Calculated properties

Zr2SnSe5Te in Cm
functional: DFT-PBEsol
remark: doubtful: it includes the strain energy of another functional's geometry
enthalpy of formation: -0.92 eV/atom

RbKPtF6 in P312
functional: DFT-HSE06
enthalpy of formation: -2.25 eV/atom

MgPt2Ni in Cmmm
functional: r²SCAN+rVV10
enthalpy of formation: -0.50 eV/atom

Ba2AlSi3 in Imm2
functional: DFT-HSE06
remark: doubtful: it includes the strain energy of another functional's geometry
enthalpy of formation: -0.32 eV/atom